Simulation summary

| Formula | System | Theory | Remark | Result |
|---|---|---|---|---|
| amorphous Ti₃₃.₃₃O₆₆.₆₇ | silicon dopant on a titanium site, site-averaged | HSE06 | this method failed its lab check; a learned potential made the glass | charge-state transition level (+1/0) referenced to the VBM 1.03 eV; charge-state transition level (+1/0) under the CBM 3.22 eV |
| amorphous Ta₂₈.₅₇O₇₁.₄₃ | electrons trapped by the film itself, site-averaged | HSE06 | this method failed its lab check; a learned potential made the glass | charge-state transition level (0/-1) referenced to the VBM 4.60 eV; charge-state transition level (0/-1) under the CBM 0.28 eV; charge-state transition level (-1/-2) referenced to the VBM 4.71 eV; charge-state transition level (-1/-2) under the CBM 0.18 eV; charge-state transition level (0/-2) referenced to the VBM 4.65 eV; charge-state transition level (0/-2) under the CBM 0.23 eV |